HfO₂ in the monoclinic P21/c phase, Al substituting on 3.12% of cation sites and H on 1.56% of anion sites (zero stress, one Hf₃₁AlO₆₃H special quasirandom structure (SQS)) was studied in HSE06 (remark: not checked against measurements), where its shortest edge of the pseudocubic cell equals 5.123 Å, its middle edge of the pseudocubic cell equals 5.159 Å and its longest edge of the pseudocubic cell equals 5.307 Å.